First-principles data

LaAl2C2 (P-3m1) was studied in PBEsol (remark: without LO-TO splitting), where its top optical phonon equals 581 cm-1.